{"compound": "tausonite (strontium titanate)", "system": "-1.5% [001] uniaxial strain, lateral dimensions fixed", "method": "LAK", "strain energy [meV atom⁻¹]": 3.715, "uniaxial stress (tension positive) [GPa]": -5.554}